Simulation summary

1. a single Al adatom at a B step (with a triangular microfacet), with In in every second site of its edge, of Al(111): RPBE (remark: the same calculation in r2SCAN+rVV10 missed its lab check on barriers; the adatom is metastable, as it's lower once it enters or rearranges the surface; the added element's arrangement is assumed) migration barrier on the upper terrace, by hopping 0.069 eV, hopping activation energy along the base of the step 0.236 eV, downhill hopping barrier across the step, from the upper edge 0.476 eV, ESB for a descending hop (descent transition state relative to terrace transition state) 0.407 eV, step-edge exchange barrier for downward transport, referenced to the adatom at the upper edge 0.112 eV, additional step-edge barrier for exchange descent, taken as descent saddle energy minus terrace saddle energy 0.043 eV
2. O vacancy in amorphous In–Ga–O with a cation ratio In:Ga of 1:2, structure 2, 180 atoms per cell: HSE06 + transition-state theory with r2SCAN prefactors (remark: a learned potential made the glass; not checked against measurements; corrected for the glass's own relaxation) log10 diffusion coefficient (cm²/s) of the defect with charge +2 at T = 100 °C -22.0, log10 diffusion coefficient (cm²/s) of the defect with charge +2 at T = 200 °C -17.7, log10 diffusion coefficient (cm²/s) of the defect with charge +2 at T = 300 °C -14.8, log10 diffusion coefficient (cm²/s) of the defect with charge +2 at T = 400 °C -12.8
3. dried amorphous SiO₂ slab with a free OH coverage of 1.4 per nm² and strained Si exposed at the surface, band of the Si-O stretch of OH bonded to Si (mixed with the motion of the slab's own bonds; one mode per cell) at the reacting site before the step O-H* + SiMe3(NMe2) → O-SiMe3* + HNMe2, computational cell 1.5 nm² in area: DFT (PBEsol) (remark: not checked against measurements; one small patch, and a learned potential made the glass) absolute IR intensity A per cell (E-field perpendicular to the surface) 20 km/mol
4. dissociation step *CH₃C(C)CCH₂ → *CH₃CC + *CH₂C on the (0001) facet of Ru: harmonic transition-state theory on RPBE//rev-vdW-DF2 decadic logarithm of the forward rate coefficient in s⁻¹ at 200 °C 4.2, decadic logarithm of the forward rate coefficient in s⁻¹ at 300 °C 5.8, decadic logarithm of the forward rate coefficient in s⁻¹ at 400 °C 7.0, log10 of the reverse rate constant in s⁻¹ at 300 °C, per site at unit coverages 2.7
5. the reaction Ir(EtCp)(cod)* → Ir(cod)* + (EtCp)* on Ir(111) precovered with 3.7 NH per nm², 1.61 nm² cell, cod: 1,5-cyclooctadiene: harmonic transition-state theory on RPBE//rev-vdW-DF2 (remark: the search may have missed a lower arrangement of the layer; the saddle is mainly another motion than the bond's breaking; may be too fast, as any rise to the separated fragments isn't counted; the reactant is unbound in this method, so this means little) decadic logarithm of the forward rate coefficient in s⁻¹ at 200 °C -7.0, decadic logarithm of the forward rate coefficient in s⁻¹ at 300 °C -3.5, decadic logarithm of the forward rate coefficient in s⁻¹ at 400 °C -1.0
6. oxygen vacancy (V_O) close to the interface between amorphous Al₂O₃ and amorphous SiO₂, 0.9 Å into the amorphous SiO2 from interface 1, total charge 0, reaction: Si-Si + H2 → Si-H + H-Si: DFT (r2SCAN) (remark: one path at one site in one model; not checked against measurements) EIS relative to neutral site + H₂(g) -0.01 eV, transition-state energy, ETS, with the bare neutral site and H₂ in the gas phase as the energy zero 2.64 eV, EFS − E(site⁰) − E(H₂, gas) 0.86 eV
7. monoclinic HfO₂, Ta in an interstitial position (Taᵢ), spin state with total moment 1 μB for defect charge 0 and 0 μB for defect charge -1: HISS (remark: such values missed their lab check) vertical optical emission energy, conduction band to defect, charge 0 before capture 0.13 eV, vertical photoionization energy for electron emission from charge state -1 1.43 eV
8. neutral Nb atom interacting with a neutral Cs atom in vacuum, lowest-energy electronic solution found, vs. two non-interacting atoms: scalar-relativistic PBE0 (remark: not checked against measurements) V(r = 2.4 Å) 0.302 eV, V(r = 2.6 Å) -0.402 eV, V(r = 2.8 Å) -0.686 eV
9. aqueous reaction Si(OH)2(NH2)(N(SiH3)2) + H3PO4 → Si(OH)2(NH2)(OP(O)(OH)2) + SiH3(NHSiH3), 1 mol dm⁻³ in pure water, undissociated forms, no explicit solvent: r2SCAN-D4/SMD//B3LYP-D4 (remark: checked against only a few measurements) ΔrG(25 °C) -52.6 kJ mol⁻¹
10. dissociative electron capture by gaseous IrCl(PF₃) to form the IrCl⁻ anion and neutral PF₃: B2GP-PLYP-D3(BJ)//ωB97X-D3(BJ) (remark: not checked against measurements; a ground state's spin is unsure) reaction threshold energy from thermochemistry at 0 K 0.67 eV
11. single Co adatom on bare Ti-terminated TiN(111): transition-state theory on RPBE with rev-vdW-DF2's prefactor (remark: the same calculation in r2SCAN+rVV10 missed its lab check on barriers; functionals disagree on its spin; the slab's magnetism may be an artefact) k_hop per path along the easiest direction (T = 25 °C) 1.1e+10 s⁻¹, k_hop per path along the easiest direction (T = 100 °C) 3.3e+10 s⁻¹
12. BuOH adsorbed on bare θ-TaN(0001), ending in Ta, 1.12 intact molecules per nm²: rev-vdW-DF2 (remark: the surface is metastable, as it has a lower form; at best metastable, as a reacted form is lower in r2SCAN+rVV10) shortest O_ads–Ta_surf bond distance 2.20 angstrom
13. the reaction Mo(CH3C(CH2)(CH3)N)((CH3)3CN)(N(CH3)2)2* → Mo((CH3)3CN)(N(CH3)2)2* + CH3C(CH2)(CH3)N* on Si-terminated tetragonal MoSi2(112): harmonic transition-state theory on optB88-vdW//rev-vdW-DF2 (remark: the same calculation in rev-vdW-DF2 missed its lab check on barriers; the surface itself rearranges; the barrier may be far too high, as the path may not begin at the reactant's lowest pose) log10 of the reverse rate constant in s⁻¹ at 300 °C, per site at unit coverages -15.5
14. diamond-cubic Ge (Fd-3m), interstitial Ni, neutral, 1e20 defects/cm³: r2SCAN + T-matrix and Boltzmann transport (remark: this method missed its lab check; rough, as an atom is too loosely held to be harmonic) phonon thermal conductivity at 300 K including only the defect's force-constant perturbation and not its mass 46.1 W/m-K
15. MoBr₄ adsorbed on the Mo(110) surface precovered with 5.3 × 10^14 Br atoms/cm², slab area 1.12 × 10⁻¹⁴ cm² per cell: optB88-vdW//rev-vdW-DF2 (remark: the same calculation in rev-vdW-DF2 missed its lab check on clean surfaces; it may split as it lands) energy of adsorption (negative = exothermic) -3.40 eV
16. perovskite SrTiO₃ with 2 substitutional Nb_Ti and 1 V_Sr in 8 formula units, most stable configuration found, fully relaxed, P2 symmetry, pseudocubic a ≤ b ≤ c, clamped single-domain values at 0 K: r2SCAN+rVV10 with PBEsol's Born charges and ε∞ (remark: this method missed its lab check; the cell is polar, so this may be a frozen ferroelectric's response; omits the quantum motion that keeps real SrTiO3 non-polar) effective k value along b over ±1 MV/cm 205, field-induced polarization along b at 1 MV/cm 18.06 μC/cm2, dielectric energy density at an applied field of 1 MV/cm in the b direction 7.38 J/cm³